With r2SCAN molecular dynamics, we obtain for the recoil ejection of HfCl from the surface of reconstructed m-HfO2(001) (initially bare) with 5.7 per nm² of O→2 Cl substitutions (single-trajectory MD, 10.42 eV recoil of the whole HfCl group along the outward surface normal, 2 Hf-O and 3 Hf-Cl bonds to the surface, Hf 2.26 Å below the highest atom, 1.06 nm² cell, 0 K, departing fragment including ligands taken along by the kicked atoms and excluding any that broke off) (remark: may be off, as the trajectory didn't conserve energy well) a rise of the leaving fragment at t = 17.04 fs of 0.51 Å, a rise of the leaving fragment at t = 38.04 fs of 1.04 Å, a rise of the leaving fragment at t = 63.63 fs of 1.50 Å, a rise of the leaving fragment at t = 103.21 fs of 2.00 Å, a rise of the leaving fragment at t = 161.8 fs of 2.50 Å and a rise of the leaving fragment at t = 239.96 fs of 3.00 Å.